Compound	Space group	Case	Method	Result
Gd₀.₇₅Ho₀.₂₅TaO₄	No. 13	randomly mixed alloy	r2SCAN	mean nearest-neighbor Gd–O bond distance 2.40 angstrom; mean nearest-neighbor Ho–O bond distance 2.37 angstrom
ScMg₀.₇₃₃Al₀.₂₆₇	No. 221	randomly mixed alloy	r2SCAN	mean nearest-neighbor Sc–Mg bond distance 3.08 angstrom; mean nearest-neighbor Sc–Al bond distance 3.00 angstrom
GdV₀.₂₅Ti₀.₇₅O₃	No. 62	randomly mixed alloy	r2SCAN+U	mean nearest-neighbor V–O bond distance 2.10 angstrom; mean nearest-neighbor Ti–O bond distance 2.03 angstrom
Cu₂Cd₀.₁₂₅Zn₀.₈₇₅GeS₄	No. 31	randomly mixed alloy	r2SCAN	mean nearest-neighbor Cd–S bond distance 2.52 angstrom; mean nearest-neighbor Zn–S bond distance 2.35 angstrom
Al₃.₇₃₃Sb₀.₂₆₇C₃	No. 166	randomly mixed alloy	r2SCAN	mean nearest-neighbor Al–C bond distance 2.06 angstrom; mean nearest-neighbor Sb–C bond distance 2.36 angstrom
Y₃Ga₀.₂₅Al₀.₇₅C	No. 221	randomly mixed alloy	r2SCAN	mean nearest-neighbor Y–Ga bond distance 3.44 angstrom; mean nearest-neighbor Y–Al bond distance 3.45 angstrom
YN₀.₅S₀.₅	No. 225	randomly mixed alloy	r2SCAN	mean nearest-neighbor Y–N bond distance 2.52 angstrom; mean nearest-neighbor Y–S bond distance 2.73 angstrom
Lu₂RuTiO₇	No. 227	randomly mixed alloy	r2SCAN	mean nearest-neighbor Ru–O bond distance 1.99 angstrom; mean nearest-neighbor Ti–O bond distance 1.96 angstrom